| compound | symmetry | system | theory | remark | isotropic average of the dilute-limit defect resistivity per at.% [μΩ cm per at.%] |
|---|---|---|---|---|---|
| TiSi2 | Fddd | interstitial H, with a the shortest axis and c the longest | LAK + defect scattering theory | not checked against measurements | 1.15 |